First-principles data

Ca-Ga compound CaGa4 [I4/mmm, no. 139] / PBEsol / ΔEf: -0.4 eV/atom
Mg-Ru-Cd compound Mg2RuCd [Imm2, no. 44] / r2SCAN-L / ΔEf: 0.0 eV/atom
La-Au-Ag compound La2AuAg3 [Pmm2, no. 25] / OFR2 / ΔEf: -0.4 eV/atom
Rh-Al compound Rh3Al5 [P-6m2, no. 187] / PET-OMat-S (machine-learned potential) / ΔEf: -0.6 eV/atom
Ti3VC2Si2 [Pm, no. 6] / PBEsol / ΔEf: -0.8 eV/atom
YAuOS [R-3m, no. 166] / r2SCAN / ΔEf: -2.0 eV/atom
SrScAgTe3 (strontium scandium silver telluride) [Cmcm, no. 63] / r2SCAN+D3(BJ) (remark: doubtful: it includes the strain energy of another functional's geometry) / ΔEf: -1.3 eV/atom
V-Cr-Fe compound V4CrFe3 [C2, no. 5] / LDA (remark: doubtful: it includes the strain energy of another functional's geometry) / ΔEf: -0.2 eV/atom
TiPdPt [P63/mmc] / r2SCAN / ΔEf: -0.8 eV/atom
Rh-Ga-Sn compound Rh6GaSn [Cmmm, no. 65] / AM05 (remark: doubtful: it includes the strain energy of another functional's geometry) / ΔEf: -0.3 eV/atom
TiCoAl5 [P4/mmm] / SCAN / ΔEf: -0.5 eV/atom
Rb4HgP2 (rubidium mercury phosphide) [R-3m, no. 166] / MACE-MPA-0 (machine-learned potential) / ΔEf: -0.3 eV/atom
Cd2HgS2Te [Imm2, no. 44] / r2SCAN / ΔEf: -0.6 eV/atom
Ga7PSb6 [I-4m2] / r2SCAN / ΔEf: -0.2 eV/atom
Hf-Ag-Ga compound HfAgGa2 [P4/mmm, no. 123] / PET-OMAD-S (machine-learned potential) / ΔEf: -0.3 eV/atom
V-Fe-Pd compound VFe4Pd [F-43m, no. 216] / PBEsol (remark: doubtful) / ΔEf: -0.1 eV/atom
Ir-Pt compound IrPt2 [P-3m1, no. 164] / r2SCAN-L / ΔEf: 0.1 eV/atom
KSnH (potassium tin hydride) [Ama2, no. 40] / r2SCAN / ΔEf: -0.2 eV/atom
Mg2Hf4CN [P-3m1, no. 164] / HSE06 / ΔEf: -0.7 eV/atom
GeBi2Se4 [R-3m, no. 166] / r2SCAN+rVV10 / ΔEf: -0.4 eV/atom
Sc2CSb [P63/mmc, no. 194] / AM05 / ΔEf: -0.8 eV/atom
K2Ti2F4Br3Cl [I4mm, no. 107] / r2SCAN / ΔEf: -2.7 eV/atom
SrAuSn3 [I4mm] / PET-OMAD-S (machine-learned potential) / ΔEf: -0.5 eV/atom
BaLaAuS2Se [Cmcm, no. 63] / r2SCAN / ΔEf: -1.9 eV/atom